| compound | symmetry | case | experimental value | functional | result |
|---|---|---|---|---|---|
| ScCrV2O6 | C2/c | - | - | DFT-PBE | net spin moment 0.7 Bohr magnetons per atom |
| BaMg2Bi2 | P-3m1, No. 164 | - | density = 5.95 g/cm³ (Al2CaSi2 type, X-ray density) | r²SCANh | calculated lowest direct bandgap 1.43 eV; calculated E_g (with SOC) 0.82 eV; volumetric mass density 5.87 g/cm³; E_compound − E_competing phases -104 meV per atom |
| LiCu2PS4 | I-42m, No. 121 | - | - | DFT-HSE06 | calculated lowest direct bandgap 2.97 eV; volumetric mass density 3.35 g/cm³; E_compound − E_competing phases -10 meV per atom |
| Na2Pd3Pb4 | P6/mmm, No. 191 | - | - | DFT-r2SCAN | net spin moment 0.0 Bohr magnetons per atom |
| rock-salt EuSe | Fm-3m | - | - | r²SCAN+U | divalent-to-trivalent valence transition energy 1.67 eV per ion; volume reduction of the trivalent state relative to the divalent state 15.0 % |
| NaBeF3 | P212121 | - | - | r²SCAN+rVV10 | net spin moment 0.0 Bohr magnetons per atom |
| YFe2Ni3 | Cmmm, No. 65 | - | - | DFT-r2SCAN | average volume per atom 14 Å³ per atom |
| ordered CoAs0.25P0.75 | Pm, No. 6 | - | - | DFT-r2SCAN | average volume per atom 12 Å³ per atom |
| C15 CaNi2 | Fd-3m, No. 227 | compare: unasked | - | RPBE | RPBE equilibrium volume 16.16 Å³ per atom; RPBE formation energy -0.161 eV per atom; highest RPBE on-site magnetic moment 0.00 μ_B |
| SrCoFeO4 | Cc, No. 9 | - | - | DFT-r2SCAN | volumetric mass density 4.37 g/cm³; E_compound − E_competing phases 76 meV per atom; crystal binding energy relative to isolated atoms 5.17 eV per atom |
| Na2CoMnO4 | P2/m, No. 10 | - | - | DFT-r2SCAN | volumetric mass density 4.58 g/cm³; E_compound − E_competing phases 31 meV per atom; crystal binding energy relative to isolated atoms 4.48 eV per atom |
| CaBi2Cl2 | R-3m, No. 166 | - | - | r²SCAN+rVV10 | net spin moment 0.0 Bohr magnetons per atom |